Within harmonic transition-state theory on rev-vdW-DF2, the decomposition of surface-bound (CH₃)₃CNH₂ to surface-bound CH₃C(CH₂)(CH₃)NH₂ and H on Mo(110) with 10.7 coadsorbed CO per nm² (A = 1.12 nm²) (remark: this method missed its lab check on clean surfaces' barriers; any barrier to entering the layer is left out; may be too fast, as any rise to the separated fragments isn't counted) is found to have a log₁₀ of the reaction probability per gas-surface collision at 300 °C, without blocking by the layer of -8.2.
Within harmonic transition-state theory on rev-vdW-DF2, N₂H₄* dissociation to 2 NH₂* on Ru(0001) pre-covered with 5.9 Cl atoms/nm² (A = 1.02 nm²) (remark: this method missed its lab check on clean surfaces' barriers; any barrier to entering the layer is left out) is found to have a log₁₀ of the reaction probability per gas-surface collision at 300 °C, without blocking by the layer of 0.0.
Within harmonic transition-state theory on rev-vdW-DF2, adsorbed HCOOH splitting into adsorbed HCO and OH on Rh(111) predosed with 1.9 (Cp) per nm² (A = 1.57 nm²) (remark: this method missed its lab check on clean surfaces' barriers; any barrier to entering the layer is left out) is found to have a log₁₀ of the reaction probability per gas-surface collision at 300 °C, without blocking by the layer of -1.4.
Within harmonic transition-state theory on r2SCAN+rVV10//rev-vdW-DF2, the surface reaction HCOOH* → COOH* + H* over Ir(111) at a Me-amd coverage of 2.5 per nm² (1.61 nm² cell, Me-amd: N,N'-dimethylacetamidinate) (remark: the same calculation in rev-vdW-DF2 missed its lab check on clean surfaces' barriers; any barrier to entering the layer is left out) is found to have a log₁₀ of the reaction probability per gas-surface collision at 300 °C, without blocking by the layer of -0.8.